The reaction OH* + PhPO3H2 → C6H6O3P* + H2O (PhPO3H2 = phenylphosphonic acid) on amorphous HfO2 with 6.7 OH per nm² (1.19 nm² cell) was studied in rev-vdW-DF2//r²SCAN+rVV10 (remark: not checked against measurements; one patch of a glass that a learned potential made), where its E(adsorbed products) − E(separated reactants) equals -1.90 eV and its ΔEr for non-interacting reactants going to non-interacting products, with the surface annealed equals -0.91 eV.
Within optB88-vdW//rev-vdW-DF2, the reaction CH2CO* → CHCO* + H* on Ru(10-15) (remark: not checked against measurements) is found to have a reaction energy for separately adsorbed reactants and products of -0.29 eV.